compound	system	theory	remark	result
chlorinated monoclinic HfO2(-111) with 2.3 terminal Cl per nm² and 6.9 bridging Cl per nm²	recoil ejection of O from the surface, 50° off-normal (outward) kick at a random open azimuth to the O with 3 O-Hf bonds to the surface, height 2.20 Å below the highest atom, 14.02 eV, one trajectory, 1.31 nm² cell, 0 K	r²SCAN molecular dynamics	may be off, as the trajectory didn't conserve energy well	magnetization integrated over the atomic spheres of the O at 91.66 fs 0.00 μB; magnetization integrated over the atomic spheres of the O at 111.91 fs 1.44 μB; magnetization integrated over the atomic spheres of the O at 131.94 fs 1.56 μB; magnetization integrated over the atomic spheres of the O at 152.13 fs 1.55 μB
initially bare Cu(111), then modified (added O: 9.1 per nm²)	recoil ejection of O from the surface, kick along the outward normal to the O atom, which has 4 O-Cu bonds to the surface and lies 1.45 Å below the highest atom, 0.66 nm² cell at 0 K, one trajectory after a recoil of 7.426 eV	r²SCAN molecular dynamics	-	magnetization integrated over the atomic spheres of the O at 57.93 fs 1.33 μB; magnetization integrated over the atomic spheres of the O at 70.76 fs 1.39 μB; magnetization integrated over the atomic spheres of the O at 86.72 fs 1.42 μB
O/Ru(10-10) at a coverage of 13.1 atoms/nm²	recoil ejection of O from the surface, 5.101 eV O recoil perpendicular to and away from the surface, outermost site, 2 O–Ru surface bonds, cell area 0.92 nm², 0 K, one run	r²SCAN molecular dynamics	-	magnetization integrated over the atomic spheres of the O at 7.35 fs 0.00 μB; magnetization integrated over the atomic spheres of the O at 17.44 fs 1.11 μB; magnetization integrated over the atomic spheres of the O at 32.83 fs 1.36 μB; magnetization integrated over the atomic spheres of the O at 53.83 fs 1.50 μB